Calculated properties

With r²SCAN, we obtain for Cs<sub>2</sub>SnIClBr<sub>2</sub> in Pm an orientationally averaged effective hole mass (harmonic average) of 2.033 m₀. With r²SCAN, we obtain for PdAl<sub>2</sub> in Fm-3m (under 4 GPa) a volume of 17 Å³ per atom. Calculations on CrFe<sub>5</sub>Tl<sub>2</sub> in I4/mmm with PBEsol yield a frequency of the lowest Γ-point optical mode (negative values denote imaginary frequencies) of 79.16 1/cm. Calculations on In<sub>6</sub>N<sub>5</sub>As in P31m with r2SCAN+rVV10 yield a calculated band gap E<sub>g</sub> of 0.0 eV. With PBEsol+DMFT, we obtain for Mn<sub>2</sub>Fe<sub>3</sub>Ni<sub>2</sub> in I4mm a largest paramagnetic-state d-shell local moment at long times of 1.592 μ_B, a largest equal-time local magnetic moment of any d shell of 2.296 μ_B and a quasiparticle mass enhancement 1/Z of 2.394. With PBEsol, we obtain for Ba<sub>2</sub>SeH<sub>2</sub> in I4/mmm a formation energy of -1.1 eV per atom. With SG4, we obtain for Ir<sub>3</sub>AgCu<sub>4</sub> in Pmm2 a volume of 13 Å³ per atom. With PBEsol, we obtain for Cu<sub>3</sub>AsS<sub>3</sub>Se in Ama2 an average DOS within approximately ±0.4 eV of the Fermi level of 0.325 states/eV per atom and a total-energy difference E − E(ordered Cm) of 2.853 meV/atom. Calculations on Ag<sub>2</sub>Al in Pmmn (-1.5% biaxial (001) strain at constant perpendicular cell length) with r²SCAN yield an average nearest-neighbor distance of 2.743 Å, a d<sub>min</sub>(Al–first shell) of 2.726 Å and a distance from aluminum to the furthest atom in its first coordination sphere of 2.923 Å. Calculations on Ba4SSe3 in Cmmm with r²SCAN yield a bulk modulus K of 40 GPa. With r²SCAN, we obtain for Mn<sub>6</sub>GaGe in P-6m2 an average DOS within approximately ±0.2 eV of the Fermi level of 0.805 states/eV per atom, a DOS spin polarization near E<sub>F</sub> of -41.91 %, a G<sub>H</sub> of 60.84 GPa, a Young's modulus E in the Hill approximation of 134.0 GPa, a c<sub>11</sub> of 123.2 GPa and a c<sub>12</sub> of 17.83 GPa. Calculations on Ag<sub>2</sub>CuAu<sub>2</sub> in I4mm (at the lattice parameters of Ag<sub>2</sub>CuIn<sub>2</sub>) with r²SCAN yield an average nearest-neighbor distance of 2.840 Å and a mean first-shell distance at the Au site of 3.026 Å. Calculations on LiCd2AlSe4 in I-4 with PBEsol yield a formation energy of -0.8 eV per atom. Calculations on YIn<sub>3</sub>N<sub>4</sub> in Pm-3m with PET-OMAD-S (machine-learned potential) yield a bulk modulus K of 159 GPa. Calculations on VAu<sub>2</sub> in P6/mmm (at the lattice parameters of NbAu<sub>2</sub>) with PBEsol (remark: doubtful: a missing or small moment may come from starting with too little spin, or none) yield a c<sub>13</sub> of 48.61 GPa, a c<sub>33</sub> of 312.9 GPa, a c<sub>44</sub> of 19.75 GPa and a largest single-site spin moment (m<sub>max</sub>) of 0.000 μ_B. With r²SCAN, we obtain for Ag<sub>2</sub>SnSSe<sub>2</sub> in Cmc2<sub>1</sub> (remark: doubtful: the gap is so narrow that the bands may be inverted) an orientationally averaged effective hole mass (harmonic average) of 1.190 m₀.